Task: estimate the PBE0-D3(BJ)//ωB97X-D3(BJ) result for the gas-phase dissociative ionization e⁻ + TeO(OH) → TeO + OH⁺ + 2 e⁻ (remark: not checked against measurements).
Answer: thermochemical threshold energy at 0 K 15.63 eV